Simulation summary

A defect pair of the oxygen self-interstitial and a lanthanum atom occupying an aluminum lattice site in alpha-Al2O3 (charge +1, spin 1/2, about C1 symmetry, nucleus: O with 1 O at 1.32 Å, 2 Al at 1.89 to 2.09 Å and 1 La at 2.61 Å, 1.32 Å from the atom with the most spin) was studied in HSE06, where its isotropic ¹⁷O hyperfine coupling a equals -26.6 MHz, its axial ¹⁷O hyperfine coupling b (A∥ = a + 2b) equals -57.4 MHz, its quadrupole coupling eQVzz/h of ¹⁷O equals -14.6 MHz, its field-gradient asymmetry η equals 0.71, its net spin on the atom (in its Voronoi cell) equals 0.299 electrons and its net s spin on the atom (in its PAW sphere) equals 0.005 electrons.
A defect pair of a tungsten atom occupying a hafnium lattice site and a tin atom occupying a hafnium lattice site in m-HfO2 (charge -2, spin 1, about C1 symmetry, nucleus: O with 1 W at 1.99 Å, 1 Hf at 2.04 Å and 1 Sn at 2.28 Å, 1.99 Å from the atom with the most spin) was studied in DD-PBE0 on HSE06 geometries, where its isotropic ¹⁷O hyperfine coupling a equals 0.02 MHz, its axial ¹⁷O hyperfine coupling b (A∥ = a + 2b) equals -2.64 MHz and its net spin on the atom (in its Voronoi cell) equals 0.065 electrons.